Hf3Pt3CuInSn2 in #44, (110) surface plane / r²SCAN / γ_surf: 1.76 J m-2
In3N2 in #156 / r2SCAN+rVV10 / V/N: 17.7 A^3/atom
Hf2N2Te in #164 / r2SCAN+rVV10 / V/N: 16.2 A^3/atom
BaSc3Bi in #139 / r2SCAN+rVV10 / density: 5.18 g/cm^3 / decomposition energy ΔE_d (compound minus competing phases): 60 meV atom⁻¹ / cohesive energy: 3.95 eV/atom / DOS(E_F): 0.52 per eV per atom
CuGeTeO6 in #5 / r²SCAN / formation energy from the elements: -1.18 eV/atom
CuAu2O4 in #88, (211) surface plane / r2SCAN+U+rVV10 (remark: may be polar) / γ_surf: 1.48 J m-2
AgScTe2 in #156, (01-11) surface plane / r2SCAN+rVV10 / γ_surf: 0.39 J m-2
NaSiBO4 in #82 / r²SCAN / total magnetic moment per atom: 0.00 μ_B/atom
iron monoboride in #141 / r²SCAN / formation energy from the elements: -0.26 eV/atom; vs expt.: FeB (orthorhombic, Pnma): formation enthalpy = -71.1 kJ/mol (298.15 K)
KTcO3 in #221 / r2SCAN+rVV10 / formation energy from the elements: -1.86 eV/atom
Mn2FeIr5 in #38, (100) surface plane, slab: large / r²SCAN / E_ads(N) from r2SCAN: -0.36 eV / E_ads(O) from r2SCAN: -0.43 eV / r2SCAN-calculated ΔΔE_ads(N − O): 0.07 eV
Ba2Sr2ZnTiSb2O12 in #148 / r2SCAN+rVV10 / V/N: 12.9 A^3/atom
BaAgTeF in #129 / r2SCAN+rVV10 / total magnetic moment per atom: 0.00 μ_B/atom
Ti6Ru6OsAl in #12, (331) surface plane / r²SCAN / work function: 3.87 eV
CsKSe2 in Pmmn / G0W0 from r2SCAN / bandgap calculated with G0W0: 3.49 eV
Li3IrH6 in #229 / r²SCAN / total magnetic moment per atom: 0.00 μ_B/atom
Ti6Ni17Ge4Si3 in #107 / GGA-PBEsol / shear modulus μ: 88 GPa / modulus of elasticity: 231 GPa
Sc3Ti6N8 in P-31m / r²SCAN / shear modulus μ: 167 GPa / modulus of elasticity: 403 GPa
Zn7Ge(SH)8Cl8 in #1 / r²SCAN / V/N: 21.1 A^3/atom
YRh3 in #166, (10-14) surface plane / r²SCAN / work function: 3.44 eV
GdFeO3-type BiRhO3 / HSE06 / V/N: 12.6 A^3/atom
Ca5Bi2I4 in #10 / r2SCAN+rVV10 / incompressibility: 20 GPa
ordered Mg0.2Hg0.8Se0.2S0.8 in #82 / r2SCAN+rVV10 / density: 6.72 g/cm^3 / decomposition energy ΔE_d (compound minus competing phases): 51 meV atom⁻¹ / cohesive energy: 2.46 eV/atom
CsTi6SnBi3 in #12 / r2SCAN+rVV10 / V/N: 24.1 A^3/atom